Simulation summary

tetragonal MoSi2 (space group I4/mmm, tetragonal), free-standing 1.65 nm diameter [100] nanowire, 51 atoms per repeat, as Mo17Si34, in a competing spin state with moments of up to 0.67 μB that sum to 1.54 μB / r2SCAN (remark: magnetic here, unlike the bulk, perhaps spuriously; functionals differ widely on its moments; its moments gain little, and may vanish with more k-points) / relative energy per 51-atom cell (above its spin state with moments of up to 0.67 μB that sum to 1.4 μB): -0.001 eV